Simulation summary

DFT (r2SCAN) gives Hf24Si7PoO64 (space group C2) a calculated VBM–CBM gap of 4.14 eV.
r2SCAN for the defects, against the other code's G0W0 band edges predicts that In2SiO5 (space group C2/c) has a p-type Fermi-level pinning energy relative to the G₀W₀ valence band maximum of 1.68 eV and an E_CBM(G0W0) − EF at the n-type doping limit of -1.18 eV.
DFT (r2SCAN) predicts that Fe3Ni20B6 (space group Fm-3m) has a K0 of 242 GPa.
r2SCAN+rVV10 predicts that CdZn4Te5 (space group R3m) has an E_f of -0.52 eV per atom.
r2SCAN+D4 predicts that Ga2SiS2 (space group P-3m1) has an E_f of -0.60 eV per atom.
DD-r2SCANH with spin-orbit coupling predicts that Tl4BeAl4Si2S13 (space group I-4c2) has a calculated VBM–CBM gap of 4.36 eV.
DFT (r2SCAN) gives Y2ScIrO6 (space group P21/c) a volumetric mass density of 7.14 g/cm3, a decomposition energy ΔEd (compound minus competing phases) of 64 meV per atom and an energy of cohesion of 6.71 eV per atom.
RPBE predicts that the (20-21) surface of breithauptite (NiSb) (space group P63/mmc) has an adsorption energy of atomic hydrogen at the GGA-RPBE level of -0.18 eV.
DFT (r2SCAN) predicts that the (201) surface of Ti2ReGa5 intermetallic (space group P4/mmm) has a work function φ of 4.47 eV.
r2SCAN+rVV10 predicts that the (012) surface of Ge2SiSe4Br4 (space group P2221) has a surface energy σ of 0.10 J m-2.
r2SCAN+rVV10 predicts that Al2CdGeAs4 (space group I-4) has a volume per atom of 23.8 Å3/atom.
r2SCAN+rVV10 predicts that LiTeO3 (space group R3) has a volumetric mass density of 5.42 g/cm3, a decomposition energy ΔEd (compound minus competing phases) of 84 meV per atom and an energy of cohesion of 4.00 eV per atom.
DFT (r2SCAN) gives the actinium vanadium oxide AcVO4 (space group Cmce) a calculated VBM–CBM gap of 3.62 eV.
DFT (r2SCAN) gives the N3H12CsSn4F12 (001) surface (space group P1) a surface energy σ of 0.17 J m-2.
HSEsol predicts that TaZnLaSrO6 (space group P21) has a calculated min. direct gap of 5.63 eV, a volumetric mass density of 7.56 g/cm3 and a decomposition energy ΔEd (compound minus competing phases) of -6 meV per atom.
OFR2 gives the platinum gallium aluminum germanide Pt8Ga2AlGe5 (space group Pm) a magnetic moment of 0.00 μ_B/atom.
When TiB (Pnma) is measured, the density is 4.56 g/cm³ (orthorhombic, theoretical (X-ray) density) and the cohesive energy is 279 kcal/mol (298 K). DFT (r2SCAN) gives TiB (space group Pnma) a volumetric mass density of 4.60 g/cm3, an energy of cohesion of 6.33 eV per atom and a total density of states (TDOS) at EF of 0.454 per eV per atom.
hybrid DFT (HSE06) gives P15S2 (space group P-1) a calculated min. direct gap of 0.88 eV.
hybrid DFT (HSE06) predicts that Tl2TiO3 (space group Pnma) has an E_f of -1.95 eV per atom.
DFT (r2SCAN) predicts that the manganese zinc nitride Mn3Zn2N (space group P4132) has a K0 of 99 GPa.
DFT (r2SCAN) gives the manganese gold telluride Mn2AuTe6 (space group Pnnm) a volume per atom of 29.0 Å3/atom.
DFT (r2SCAN) predicts that the sodium zirconium iridium silicide NaZrIr5Si2 (space group P4/mmm) has a shear elastic modulus of 98 GPa and a modulus of elasticity of 245 GPa.
DFT (r2SCAN) predicts that the potassium aluminum oxide K3AlO3 (space group C2/m) has a shear elastic modulus of 17 GPa and a modulus of elasticity of 46 GPa.
r2SCAN+U gives PbMn3(PO4)3 (space group Imma) an E_f of -2.36 eV per atom.
linear response in LDA gives the sodium strontium niobium oxide Na3SrNb4O12 (space group Im-3) a Stoner factor (maximum value) of 0.38.
DFT (r2SCAN) predicts that the bismuth zinc tungsten oxide Bi4ZnW3O16 (space group Ccc2) has a volume per atom of 13.9 Å3/atom.
a learned potential, on slabs that it relaxed and DFT didn't predicts that the lithium iridium germanide Li3Ir8Ge5 (space group Pm-3m) has an average surface energy of the equilibrium crystal shape from slabs relaxed with a machine-learned potential rather than DFT of 1.83 J m-2, a Wulff area fraction of the main facet family from slabs relaxed with a machine-learning potential but not with DFT of 71 %, an equilibrium crystal shape (ECS) flatness (slabs relaxed by ML potential, not DFT) of 1, an equilibrium morphology elongation (slabs optimised with an ML potential, not with DFT) of 1 and a Wulff particle sphericity Ψ (surface slabs relaxed by a machine-learning force field, not DFT) of 0.95.
hybrid DFT (HSE06) gives the barium tantalum oxide Ba3Ta2O8 (space group R-3m) a magnetic moment of 0.00 μ_B/atom.
DFT (r2SCAN) gives Fe2GaB (space group P-6m2) a volumetric mass density of 7.25 g/cm3, a decomposition energy ΔEd (compound minus competing phases) of 241 meV per atom, an energy of cohesion of 4.55 eV per atom and a total density of states (TDOS) at EF of 0.36 per eV per atom.
hybrid DFT (HSE06) predicts that Sb2TeSe2 (space group R-3m) has a calculated min. direct gap of 0.76 eV.
DFT (r2SCAN) gives Sn2B2O7 (space group C2/m) a volume per atom of 9.8 Å3/atom.
DFT (PBEsol) predicts that Hf4CsO7N (space group C2/c) has a calculated VBM–CBM gap of 3.90 eV.